Calculated properties

compound, space group, system, theory, remark, result, experiment
NaTbSe2, R-3m, -, HSE06, -, maximum local spin moment 5.905 μB, -
zinc-blende gallium nitride, "F-43m, no. 216", "Cd_Ga, substitution level 1/16", WC, doubtful: it includes the strain energy of another functional's geometry, energy of substitution 3.7 eV, -
Nb4AlC3, P63/mmc, "Mg substituting for Al, 25% Mg", PBEsol, -, "near-Fermi-level density of states (DOS, window half-width ≈ 0.4 eV) 0.310 states/eV per atom", -
M-type lutetium tantalate, "C2/c, no. 15", "Re_Lu, 12.5% Re doping", PBEsol, doubtful: the result may have an error that comes from the set-up or the analysis, maximum local spin moment 1.137 μB, -
orthorhombic ZnRh2Y2, "Immm, no. 71", -, HSE03, -, "near-Fermi-level density of states (DOS, window half-width ≈ 0.2 eV) 0.440 states/eV per atom", -
wolframite-type magnesium molybdate, -, "Zr_Mo, 25% Zr doping", WC, -, total magnetic moment per cell 2 μB; maximum local spin moment 0.693 μB, -
trigonal MnSrTeO6, "P312, no. 149", "neutral Sr_i, periodic cell with 27 atoms", HSE06, doubtful: the result may have an error that comes from the set-up or the analysis, maximum host-atom displacement Δr_max 2.753 Å, -
Ti2VCN2, I4mm, -, PBEsol, -, "near-Fermi-level density of states (DOS, window half-width ≈ 0.4 eV) 0.465 states/eV per atom", -
tetragonal Fe4MnV5, "P4/mmm, no. 123", "(110) surface plane, d_slab = 8.0 Å", r²SCAN, doubtful, specific surface energy 2.4 J m⁻², -
monoclinic antimony trisulfide (Sb2S3), "P21/m, no. 11", "freestanding sheet, 2-layer-thick film", HSE06+D3(BJ), -, computed minimum direct energy gap 1.567 eV; m_h* (harmonic average over directions) 0.235 mₑ, "bulk Sb2S3 (Pnma): smallest direct gap 1.72 eV (single crystal, direct, optical absorption)"
cubic IrSr2, "Fm-3m, no. 225", "(110) surface plane, d_slab = 7.6 Å", v2-sregTM, -, work function φ 2.9 eV, -
monoclinic Pd2Ba3Ge4, "C2/m, no. 12", "(110) surface plane, d_slab = 15.9 Å", r²SCAN, -, work function φ 3.0 eV, -